Simulation summary

Crystal  System  Theory  Remark  Result
fluorinated bixbyite In2O3(111) slab with 3.4 F_bridge per nm² plus 1.1 adsorbed HF per nm²  cell area 1.78 nm²  r²SCAN+rVV10  a rebuilt layer, which a real surface needn't reach; from a provisional projection  ICOHP before modification, averaged over the intact back bonds to the F and O neighbors of surface In that goes on to bind 1 added F -3.40 eV; ICOHP averaged over the intact back bonds from surface In carrying 1 added F to its F and O neighbors, after modification -3.48 eV
fluorinated rutile SnO2(110), with 4.7 terminal F and 4.7 bridging F per nm², after replacing 4.7 O per nm² by 2 F each  1.29 nm² cell  r²SCAN+rVV10  a rebuilt layer, which a real surface needn't reach; from a provisional projection; sensitive to the slab's thickness  mean ICOHP of the intact back bonds to F, O before the modification (lifted surface Sn bonded to 2 F of the added atoms) -4.30 eV; mean ICOHP of the intact back bonds to F, O after the modification (lifted surface Sn bonded to 2 F of the added atoms) -3.90 eV
a rearranged form of fluorinated β-Ga2O3(010), with terminal F and bridging F, after adsorbing 4.4 HF per nm²  1.37 nm² cell  r²SCAN+rVV10  a rebuilt layer, which a real surface needn't reach; from a provisional projection  ICOHP before modification, averaged over the intact back bonds to the F and O neighbors of surface Ga that goes on to bind 1 added F -4.49 eV; ICOHP averaged over the intact back bonds from surface Ga carrying 1 added F to its F and O neighbors, after modification -4.59 eV
F-bearing a-HfO2 + 1.7 HF(ads)/nm² in a rearranged geometry  cell area 1.20 nm²  r²SCAN+rVV10  a rebuilt layer, which a real surface needn't reach; from a provisional projection; one patch of a glass that a learned potential made  ICOHP before modification, averaged over the intact back bonds to the F and O neighbors of surface Hf that goes on to bind 1 added F -5.05 eV; ICOHP averaged over the intact back bonds from surface Hf carrying 1 added F to its F and O neighbors, after modification -5.08 eV
reorganized amorphous Al2O3 surface with F after removal of 5.4 O/nm² and addition of 2 F in place of each  cell area 1.11 nm²  r²SCAN+rVV10  a rebuilt layer, which a real surface needn't reach; from a provisional projection; one patch of a glass that a learned potential made  ICOHP before modification, averaged over the intact back bonds to the F and O neighbors of surface Al that goes on to bind 1 added F -5.96 eV; ICOHP averaged over the intact back bonds from surface Al carrying 1 added F to its F and O neighbors, after modification -5.75 eV
reconstruction of the F-bearing fluorinated (-111) facet of m-ZrO2, with 2.3 O removed per nm² and 2 F put in place of each  cell area 1.33 nm²  r²SCAN+rVV10  a rebuilt layer, which a real surface needn't reach; from a provisional projection  ICOHP before modification, averaged over the intact back bonds to the F and O neighbors of surface Zr that goes on to bind 1 added F -3.73 eV; ICOHP averaged over the intact back bonds from surface Zr carrying 1 added F to its F and O neighbors, after modification -3.76 eV
MgO(111) pre-fluorinated to 13.1 bridging F/nm², with 4.4 O/nm² subsequently replaced at 2 F per O  cell area 0.92 nm²  r²SCAN+rVV10  a rebuilt layer, which a real surface needn't reach; from a provisional projection  ICOHP before modification, averaged over the intact back bonds to the F and O neighbors of surface Mg that goes on to bind 1 added F -1.35 eV; ICOHP averaged over the intact back bonds from surface Mg carrying 1 added F to its F and O neighbors, after modification -1.36 eV